Simulation summary

Q: What does r²SCAN+rVV10 give for a 8-cation-layer (0001) free-standing slab of La2O3 in the hexagonal P-3m1 phase (clean slab, indexed to a 3.9 × 3.9 × 6.1 Å bulk cell) (remark: not checked against measurements)?
A: The average bond length of 3-fold coordinated surface O is 2.35 Å and the mean QTAIM charge of surface O with 3 nearest-neighbour cations is -1.37 e.

Task: estimate the HSE06 hybrid DFT result for the point defect W_Ti in rutile O2Ti in P42/mnm (overall spin moment 1 μB when the defect charge is +1, 2 μB when it is 0) (remark: depends on the cell's size; such values missed their lab check).
Answer: structural relaxation energy of the q = +1 state from the atomic positions of the q = 0 state 0.94 eV, Huang–Rhys factor in charge state +1, starting from the geometry of charge state 0 19, effective mode energy in charge state +1, one-dimensional +1/0 configuration coordinate 41 meV and effective mode energy in charge state 0, one-dimensional +1/0 configuration coordinate 38 meV

Task: estimate the PBEsol on rescaled r²SCAN geometries result for an isolated [110] nanowire with a diameter of 1.33 nm, made of Al3Ti in I4/mmm (D022, Al36Ti12 per repeat unit (48 atoms), T = 300 K, conduction along the nanowire axis) (remark: not checked against measurements).
Answer: ballistic conductance at -0.2 eV relative to the Fermi level 5.15 G₀, ballistic conductance at -0.1 eV relative to the Fermi level 5.04 G₀, ballistic conductance at +0.1 eV relative to the Fermi level 5.80 G₀ and ballistic conductance at +0.2 eV relative to the Fermi level 4.71 G₀

Q: What does LAK on r²SCAN geometries give for an O atom (neighbours Ga at 1.79 Å (which has 3 O), In at 2.04 Å (4 O), Zn at 2.09 Å (3 O); 1.66 Å from the defect) at an O vacancy holding one H (charge 0; as H on metal; the missing O was bonded to 1 Ga and 2 Zn; nearest metals Zn at 1.6 Å, Zn at 2.0 Å, Ga at 2.3 Å, In at 3.1 Å and Ga at 3.4 Å) in In-Ga-Zn oxide (amorphous, 5:1:3 metal atomic ratio) (remark: not checked against measurements; a learned potential made the glass; it may ionize in a larger cell; this form is never the stable one in HSE06)?
A: The ¹⁷O isotropic hyperfine coupling constant is -66.8 MHz, the ¹⁷O HFC tensor principal value of least magnitude is -52.9 MHz, the principal ¹⁷O hyperfine coupling constant of intermediate magnitude is -53.8 MHz and the principal value of A(¹⁷O) with the largest magnitude is -93.7 MHz.

Q: What does r²SCAN+rVV10 give for the reaction O-H* + WF6 → O-WF5* + HF (first ligand exchange) on amorphous Al2O3 with 7.2 OH/nm² (surface cell area 1.11 nm²) (remark: one patch of a glass that a learned potential made; other bonds change too)?
A: The product-state bond length of the newly formed W–O bond is 1.76 Å.

Q: What does r²SCAN+rVV10 give for the reaction O-HfCl3* + O → O-HfOCl2* + Cl (ligand's substitution by a radical; following O-H* + HfCl4 → O-HfCl3* + HCl; the grafted Hf is bonded to two O and one OH of the surface) on hydroxylated monoclinic HfO2(-111), with 2.3 terminal OH and 2.3 bridging OH per nm² (1.31 nm² cell) (remark: not checked against measurements)?
A: The E_rxn (non-interacting reactants to non-interacting products) is -0.49 eV.

Q: What does HSE06 hybrid DFT give for the point defect Mn_Ga in cubic GaP (overall spin moment 4 μB when the defect charge is 0, 5 μB when it is -1)?
A: The total mass-weighted distortion ΔQ (0/-1) is 1.30 amu^½ Å and the largest shift in atomic position between the relaxed 0 and -1 charge states is 0.05 Å.

Q: What does r²SCAN+rVV10//rev-vdW-DF2 give for the step CH3CH(CH3)OH* → CH3CH(CH2)OH* + H* on hfac-precovered Ru(0001) (1.3 hfac/nm²) (1.59 nm² cell, hfac: hexafluoroacetylacetonate) (remark: the same calculation in rev-vdW-DF2 missed its lab check on clean surfaces' barriers)?
A: The activation energy from the adsorbed reactant is 0.58 eV.

Task: estimate the transition-state theory on HSE06-D3(BJ)//r²SCAN+rVV10 with a CCSD(T) cluster correction result for the etch step (*O)3SiF + H2O(g) → (*O)2SiF(OH) + *OH (H2O breaking the Si-O back bond; biaxially strained by +2%) on low-cristobalite SiO2(101) carrying 4.9 single silanol (≡Si–OH) sites per nm² (1.70 nm² supercell) (remark: r2SCAN+rVV10 missed its lab check on barriers; a higher saddle may lie on the way).
Answer: log10(r/s⁻¹) for barrier crossing per vacant site from the gas at 1 Torr and 25 °C -18.1, log10(r/s⁻¹) for barrier crossing per vacant site from the gas at 1 Torr and 250 °C -9.5, log10(r/s⁻¹) for barrier crossing per vacant site from the gas at 1 Torr and 600 °C -4.7, log₁₀[k(25 °C)/s⁻¹] for reaction from the adsorbed complex -17.7, log₁₀[k(250 °C)/s⁻¹] for reaction from the adsorbed complex -4.8 and log₁₀[k(600 °C)/s⁻¹] for reaction from the adsorbed complex 2.1

Task: estimate the r²SCAN-D4//ωB97X-D3(BJ) result for the gas-phase ion-pair formation e⁻ + Mo(NCMe)2 → Mo(NCMe)⁻ + MeCN⁺ + e⁻ (NCMe: acetonitrile) (remark: not checked against measurements; a ground state's spin is unsure).
Answer: thermochemical threshold at 0 K 12.92 eV

Q: What does HSE06 on r²SCAN geometries give for a Zn atom (bonded to 4 O at 1.93 to 2.01 Å) in amorphous In-Zn oxide (In:Zn = 1:2) (defect-free, quenched sample 5) (remark: such values missed their lab check; a learned potential made the glass)?
A: The nuclear quadrupole coupling constant C_Q of ⁶⁷Zn is -9.2 MHz.

Task: estimate the DD-PBE0 on HSE06 geometries result for Ir on Ti's site in tetragonal SrTiO3 in I4/mcm (charge 0, spin 1/2, about C1 symmetry, nucleus: Sr with 12 O at 2.65 to 2.87 Å, 3.38 Å from the atom with the most spin) (remark: some of the distortion may be the host's own; the sign means little, as η is near 1).
Answer: ⁸⁷Sr quadrupolar coupling constant C_Q -5.64 MHz

Q: What does HSE06 on r²SCAN geometries give for an O atom (bonded to 2 Ga and 1 Zn at 1.83 to 1.97 Å) (the higher in coupling of 2 such) in gallium zinc oxide (amorphous, 2 Ga per 1 Zn) (quenched, defect-free, sample ID 4) (remark: such values missed their lab check; a learned potential made the glass)?
A: The ¹⁷O NMR quadrupolar coupling parameter C_Q is 5.99 MHz.

Task: estimate the r2SCAN meta-GGA result for an O atom (bonded to 1 In and 3 Zn; 2.87 Å from the defect) at an O vacancy (charge +2; the missing O was bonded to 2 In and 2 Zn; nearest metals Zn at 2.0 Å, In at 2.4 Å, Zn at 2.6 Å, In at 2.9 Å and Zn at 3.3 Å) in indium zinc oxide (amorphous, 1 In per 5 Zn) (remark: such values missed their lab check; a learned potential made the glass).
Answer: ¹⁷O NMR quadrupolar coupling parameter C_Q -3.08 MHz and quadrupolar asymmetry 0.28

Task: estimate the r2SCAN meta-GGA result for Ni migration by the vacancy mechanism in TiSi in Pnma (on Ti's site, paired with a vacancy of Ti, axes b < c < a) (remark: this method missed its lab check).
Answer: activation energy of diffusion at a fixed vacancy concentration 2.84 eV

Q: What does r2SCAN meta-GGA give for P migration by the interstitial mechanism in HfN in Fm-3m (at rest P takes a site of N and pushes that atom out, at the highest saddle for diffusion in three dimensions, P next to 2 N and 2 Hf)?
A: The net Bader charge of phosphorus is -0.15 e and the QTAIM atomic basin volume of P is 11.9 Å³.

Q: What does rev-vdW-DF2 give for an ordered monolayer of the sulfonic acid C4H10O3S (R-SO3H → RSO3* + ½ H2, R = butyl) on bare Ir(111) (5.24 molecules per nm², 1 per cell) (remark: this kind of calculation missed its lab check; such changes were mostly too negative)?
A: The work function shift ΔΦ on coating is -3.64 eV.

Task: estimate the transition-state theory on r²SCAN+rVV10 result for the reaction Si-H* + Y(MeCp)3 → Si-Y(MeCp)2* + MeCpH (ligand exchange on a hydrogen-ended surface) on 2×1-reconstructed Si(100) surface with each dimer atom capped by a single hydrogen atom (1.18 nm² surface cell) (remark: not checked against measurements; the products lie above the transition state).
Answer: log10(k_f/s⁻¹) at 100 °C starting from the adsorbed pre-reaction complex -2.1, log10(k_f/s⁻¹) at 200 °C starting from the adsorbed pre-reaction complex 0.8, log10(k_f/s⁻¹) at 300 °C starting from the adsorbed pre-reaction complex 2.8 and log10(k_f/s⁻¹) at 400 °C starting from the adsorbed pre-reaction complex 4.1

Task: estimate the r2SCAN meta-GGA result for an O atom (bonded to 1 In and 2 Ga; 2.92 Å from the defect) at an O vacancy holding one H (charge -1; as H on metal; the missing O was bonded to 1 Ga and 3 Zn; nearest metals Zn at 1.6 Å, Zn at 1.8 Å, Ga at 1.9 Å, Zn at 2.0 Å and In at 3.4 Å) in amorphous InGaZnO4 (remark: such values missed their lab check; a learned potential made the glass; metals trap two of the electrons, and in HSE06 such forms are almost never as stable as charge +1).
Answer: ¹⁷O NMR quadrupolar coupling parameter C_Q 5.42 MHz and quadrupolar asymmetry 0.64

Q: What does r²SCAN+rVV10 give for a shorted MFM stack of RhAl(110)/o-ZrO2(001) (Pca21)/RhAl(110) (8 cation planes thick, CsCl-type RhAl strained to fit the film, abrupt single-domain model, polarization counted from cubic fluorite, polarized from bottom to top, with one O moved from the film's outermost layer into the electrode at the bottom interface, one per 80 Å², neutral cell, planes counted from the interface that the polarization points away from) (remark: not checked against measurements; the moved atom left the layer that it was put in)?
A: The ΔE_band relative to E_F at cation plane no. 1 (defective − defect-free) is -0.02 eV, the ΔE_band relative to E_F at cation plane no. 2 (defective − defect-free) is -0.15 eV, the ΔE_band relative to E_F at cation plane no. 3 (defective − defect-free) is -0.11 eV, the ΔE_band relative to E_F at cation plane no. 4 (defective − defect-free) is -0.08 eV, the ΔE_band relative to E_F at cation plane no. 5 (defective − defect-free) is -0.06 eV and the ΔE_band relative to E_F at cation plane no. 6 (defective − defect-free) is -0.04 eV.

Task: estimate the HSE06 on r²SCAN geometries result for an O atom (bonded to 3 In; 3.08 Å from the defect) at an O vacancy (charge 0; the missing O was bonded to 1 In and 2 Ga; nearest metals In at 1.4 Å, Ga at 1.8 Å, Ga at 2.3 Å, In at 3.5 Å and In at 3.5 Å) in In-Ga-Zn oxide (amorphous, 3:1:1 metal atomic ratio) (remark: such values missed their lab check; a learned potential made the glass; it may ionize in a larger cell).
Answer: ¹⁷O NMR quadrupolar coupling parameter C_Q 4.08 MHz

Task: estimate the HSE06-D3(BJ)//r²SCAN+rVV10 result for the ligand transfer F* + Al(C2H5)3 → C2H5* + AlF(C2H5)2, which hands C2H5 to a top Zr atom (originally bonded to 6 F) on β-ZrF4(100) (1.54 nm² cell) (remark: r2SCAN+rVV10 missed its lab check on barriers; a higher saddle may lie on the way; a lower path may exist).
Answer: activation barrier relative to the adsorbed state 0.07 eV, transition-state energy relative to the separated reactants -0.79 eV and reverse barrier from the adsorbed products 0.97 eV

Task: estimate the r²SCAN on HSE06 geometries result for the point defect Sc_Si in beta-N4Si3 in P63/m (charge 0, spin 1/2, about Cs symmetry, nucleus: Si with 4 N at 1.73 to 1.75 Å, 3.33 Å from the atom with the most spin, mean of 4 alike).
Answer: N↑ − N↓ in the atom's Voronoi cell 0.000 electrons

Q: What does RPBE//rev-vdW-DF2 give for MoO2(acac)2* → MoO(acac)2* + O* on the Mo(110) surface carrying 14.3 adsorbed Al per nm² (1.75 nm² cell, acac: acetylacetonate) (remark: no saddle, as the path falls straight to the products; the top lies below the separated reactants or products)?
A: The barrier along the proposed path, relative to the adsorbed reactant is -0.14 eV and the barrier along the proposed path, relative to the gas-phase reactant is -2.33 eV.